hexagonal LiTbGe (lithium terbium germanide) in No. 189, dilute Ga impurity by r2SCAN (remark: it replaces Ge) -> change of volume 2.6 Å³ per solute atom